Simulation summary

PbSi$_{3}$C$_{3}$Sn [P3m1]
functional: rev-vdW-DF2
lattice parameter a: 3.137 Å
c-axis lattice parameter: 14.31 Å
theoretical density: 6.072 g/cm3
mean nearest-neighbor separation: 2.064 Å
average spacing between adjacent layers: 14.31 Å

Cd$_{5}$STe$_{4}$ [Cm]
functional: r2SCAN meta-GGA
lattice parameter a: 7.871 Å
b-axis length: 4.544 Å
c-axis lattice parameter: 18.74 Å

TaWS2Se2 [P3m1], Sb substituting for Se (next to 3 Ta), 25% Sb
functional: PBE+D3(BJ)
lattice parameter a: 3.249 Å
c-axis lattice parameter: 12.76 Å
mean distance between the dopant and its 3 nearest neighbours: 2.997 Å
relative change in volume per atom: 0.724 %

GaAl5As6 [Pmm2]
functional: DFT (PBE)
lattice parameter a: 4.059 Å
b-axis length: 12.18 Å
c-axis lattice parameter: 5.726 Å
theoretical density: 3.839 g/cm3
mean nearest-neighbor separation: 2.482 Å
As–neighbour distance averaged over the 4 closest atoms: 2.483 Å